Within HISS, AuTiB in P-3m1, trigonal is found to have a density of states within about 0.2 eV of the Fermi energy of 0.283 states/eV per atom.
Within MS1, HgZnCuBO$_{4}$ in I-4, tetragonal is found to have a density of states within about 0.2 eV of the Fermi energy of 0.353 states/eV per atom, a spin polarization around the Fermi energy of -88.71 % and a largest atomic spin magnetic moment of 0.149 μB.
Within DFT-PBEsol, Ir$_{2}$RuNb in P4/mmm, tetragonal is found to have a density of states within about 0.2 eV of the Fermi energy of 0.660 states/eV per atom, an average Fermi velocity of 5.291 10⁵ m/s, a Voigt–Reuss–Hill shear modulus of 192.3 GPa, a VRH Young's modulus of 483.3 GPa, an elastic modulus C$_{11}$ of 494.8 GPa and an elastic modulus C$_{12}$ of 248.5 GPa.
AlNi$_{2}$Mg in P4/mmm, tetragonal (uniaxial strain ε = +2.25% along [110]) was studied in hybrid DFT (HSE06), where its density of states within about 0.2 eV of the Fermi energy equals 0.265 states/eV per atom, its average Fermi velocity equals 10.08 10⁵ m/s, its strain energy equals 3.068 meV atom⁻¹ and its σ$_{uniaxial}$ (tensile > 0) equals 2.963 GPa.